Calculated properties

compound; symmetry; case; theory; remark; result
PrScSi; #139; -; PBEsol+U; -; "mean density of states in a window of roughly ±0.2 eV centred on EF 0.939 states/eV per atom; DOS spin polarization near EF 23.13 %; maximum local spin moment 2.187 μB"
Co2NbZn; #225; +2.4% isotropic strain within the (001) plane; hybrid DFT (HSE06); -; "mean density of states in a window of roughly ±0.2 eV centred on EF 0.366 states/eV per atom; DOS spin polarization near EF -41.97 %; maximum local spin moment 1.896 μB"
LaTiAlGe2; I-4m2; -; DFT (PBEsol); doubtful: the average over energy may be far from the value at the Fermi level itself, and can even change the other way; mean density of states in a window of roughly ±0.2 eV centred on EF 0.706 states/eV per atom
F6HgLiNa; #149; -; M11-L; -; mean density of states in a window of roughly ±0.2 eV centred on EF 1.115 states/eV per atom
CCuS2W2; #156; -; DFT (r2SCAN); -; "mean density of states in a window of roughly ±0.2 eV centred on EF 0.535 states/eV per atom; direction-averaged Drude plasma frequency 2.996 eV; unscreened plasma energy in the basal plane 3.430 eV; ħω_p,c 1.844 eV; bulk resistivity × MFP, directional mean 16.24 10⁻¹⁶ Ω m²; in-plane ρ0 × λ (⊥ c) 12.57 10⁻¹⁶ Ω m²"
LaMoO6Ra2; #225; -1.5% equibiaxial strain in (001), other strain components zero; DFT (PBEsol); -; "mean density of states in a window of roughly ±0.2 eV centred on EF 0.357 states/eV per atom; strain energy 7.927 meV/atom; average in-plane normal stress (+ tensile, − compressive) -5.509 GPa"
In3Li; #221; same cell size and shape as In3Ga; r2SCAN+D3(BJ)-ATM; doubtful: the k-mesh, or the interpolation on it, may be too coarse; "mean density of states in a window of roughly ±0.2 eV centred on EF 0.440 states/eV per atom; mean magnitude of the group velocity on the Fermi surface 10.92 10⁵ m/s"
Hf2RhZn; P4/mmm; -; WC; -; "mean density of states in a window of roughly ±0.2 eV centred on EF 0.583 states/eV per atom; mean magnitude of the group velocity on the Fermi surface 4.251 10⁵ m/s"
BBiSi2; #122; -; DFT (PBEsol); -; "mean density of states in a window of roughly ±0.2 eV centred on EF 0.160 states/eV per atom; isotropic shear modulus μ (Hill approximation) 49.69 GPa; aggregate Young's modulus Y (VRH) 125.6 GPa; elastic stiffness constant C11 145.6 GPa; elastic stiffness constant C12 55.33 GPa; elastic stiffness constant C13 67.10 GPa"
HfTaGaC; P-3m1; -0.5% biaxial strain in the (11-20) plane; DFT (PBEsol); -; "mean density of states in a window of roughly ±0.2 eV centred on EF 0.279 states/eV per atom; strain energy 0.862 meV/atom; average in-plane normal stress (+ tensile, − compressive) -1.847 GPa"
AsPdSb; #31; +0.8% isotropic strain within the (001) plane; r2SCAN-L; -; "mean density of states in a window of roughly ±0.2 eV centred on EF 0.405 states/eV per atom; strain energy 1.506 meV/atom; average in-plane normal stress (+ tensile, − compressive) 1.404 GPa"
Cr3Si-type Mo3Sn; -; -1.6% isotropic strain within the (110) plane; HISS; -; "mean density of states in a window of roughly ±0.2 eV centred on EF 0.454 states/eV per atom; strain energy 11.91 meV/atom; average in-plane normal stress (+ tensile, − compressive) -7.492 GPa"